Computed values

According to rev-vdW-DF2, O-covered Ru(0001) surface (atomic O adlayer) (periodic surface cell of 1.02 square nanometres) has a mean reaction energy per adsorbate for forming the adlayer from O₂(g), at 1.0 nm⁻² of -3.06 eV, a mean reaction energy per adsorbate for forming the adlayer from O₂(g), at 3.9 nm⁻² of -3.03 eV, a mean reaction energy per adsorbate for forming the adlayer from O₂(g), at 5.9 nm⁻² of -2.86 eV, a mean reaction energy per adsorbate for forming the adlayer from O₂(g), at 7.9 nm⁻² of -2.74 eV, a mean reaction energy per adsorbate for forming the adlayer from O₂(g), at 9.8 nm⁻² of -2.62 eV and a mean reaction energy per adsorbate for forming the adlayer from O₂(g), at 11.8 nm⁻² of -2.51 eV.

At the optB88-vdW//rev-vdW-DF2 level, P-covered Mo(110) surface (atomic P adlayer) (periodic surface cell of 1.12 square nanometres) (remark: at best metastable in rev-vdW-DF2) shows an E_form per adsorbate (mean, 16.9 nm⁻², reference states PH₃(g), H₂(g)) of -0.96 eV.

According to optB88-vdW//rev-vdW-DF2, an adlayer of Cp on Si-terminated C49-TiSi2(021) (axes a < c < b) (periodic surface cell of 1.36 square nanometres) (remark: not checked against measurements) has an E_form per adsorbate (mean, 0.7 nm⁻², reference states CH₄(g), H₂(g)) of 5.24 eV, an E_form per adsorbate (mean, 1.5 nm⁻², reference states CH₄(g), H₂(g)) of 5.26 eV, an E_form per adsorbate (mean, 2.2 nm⁻², reference states CH₄(g), H₂(g)) of 5.33 eV, an E_form per adsorbate (mean, 2.9 nm⁻², reference states CH₄(g), H₂(g)) of 5.35 eV, an E_form per adsorbate (mean, 4.4 nm⁻², reference states CH₄(g), H₂(g)) of 5.57 eV and an E_form per adsorbate (mean, 5.2 nm⁻², reference states CH₄(g), H₂(g)) of 5.79 eV.

At the r2SCAN+rVV10//rev-vdW-DF2 level, C-covered Ir(211) surface (atomic C adlayer) (periodic surface cell of 1.09 square nanometres) (remark: the surface itself rearranges; may be far too high, as forms that rebuild the surface were set aside) shows an E_form per adsorbate (mean, 11.0 nm⁻², reference states CH₄(g), H₂(g)) of 1.91 eV and an E_form per adsorbate (mean, 14.6 nm⁻², reference states CH₄(g), H₂(g)) of 2.29 eV.

According to r2SCAN+rVV10//rev-vdW-DF2, an adlayer of EtCp on Ni/Si-terminated NiSi(010) (axes b < a < c) (periodic surface cell of 1.73 square nanometres) (remark: not checked against measurements; lies above a mixture of thinner and denser layers in rev-vdW-DF2) has an E_form per adsorbate (mean, 4.0 nm⁻², reference states CH₄(g), H₂(g)) of 7.21 eV.

According to RPBE//rev-vdW-DF2, an adlayer of NH2 on Rh(211) (1.07 nm² cell) (remark: the surface itself rearranges; at best metastable in rev-vdW-DF2) has an E_form per adsorbate (mean, 17.8 nm⁻², reference states NH₃(g), H₂(g)) of 1.09 eV.

According to RPBE//rev-vdW-DF2, the CHC adlayer on Mo/Si-terminated t-MoSi₂(110) (periodic surface cell of 1.25 square nanometres) (remark: not checked against measurements; the surface itself rearranges; at best metastable in rev-vdW-DF2) has an E_form per adsorbate (mean, 9.6 nm⁻², reference states CH₄(g), H₂(g)) of 4.55 eV.

At the optB88-vdW//rev-vdW-DF2 level, an adlayer of CH3O on Al-terminated γ-TiAl(110) (1.37 nm² cell) (remark: not checked against measurements) shows an average formation energy per adsorbate at a coverage of 0.7 nm⁻², relative to gas-phase CH₄, H₂O and H₂ of -0.35 eV, an average formation energy per adsorbate at a coverage of 2.9 nm⁻², relative to gas-phase CH₄, H₂O and H₂ of -0.46 eV, an average formation energy per adsorbate at a coverage of 4.4 nm⁻², relative to gas-phase CH₄, H₂O and H₂ of -0.44 eV and an average formation energy per adsorbate at a coverage of 8.8 nm⁻², relative to gas-phase CH₄, H₂O and H₂ of -0.29 eV.